Bi2TiO5 (Cmc21) by r²SCAN -> E_f -2.07 eV atom⁻¹
Mn₂Pd₃Sb (P-3m1) by r²SCAN -> E_f -0.46 eV atom⁻¹
SrY₃In₂ (Pmc2₁) by r²SCAN -> E_f -0.44 eV atom⁻¹
ScZr₃Al₈ (P3m1) by r²SCAN -> E_f -0.58 eV atom⁻¹
KTaCl2F4 (P42/mcm) by r²SCAN -> E_f -2.92 eV atom⁻¹
KS2AtO8 (C2/m) by r²SCAN -> E_f -1.35 eV atom⁻¹
Ca₂Rh₃IrGa₄ (P-4m2) by r²SCAN -> E_f -0.73 eV atom⁻¹
Eu₂Zn₂O₂SeS (P3m1) by r²SCAN -> E_f -2.02 eV atom⁻¹
Sr₂(OH)₂BrCl (P3m1) by r²SCAN -> E_f -2.28 eV atom⁻¹
ScCrMnC₂ (C2/m) by r²SCAN -> E_f -0.23 eV atom⁻¹
V6CoRh5 (Immm) by r²SCAN -> E_f -0.34 eV atom⁻¹
K₂Pd(IO₃)₆ (R-3) by r²SCAN -> E_f -0.58 eV atom⁻¹
CuIn₂S₄ (I-4) by r²SCAN -> E_f -0.54 eV atom⁻¹
Tl₃Bi₃PaTe₈ (R-3m) by r²SCAN+rVV10 -> E_f -0.46 eV atom⁻¹
AgIn₃Te₄ (P-4m2) by r²SCAN+rVV10 -> E_f -0.25 eV atom⁻¹
Tl₃YbS₃ (P2₁/m) by r²SCAN+rVV10 -> E_f -1.05 eV atom⁻¹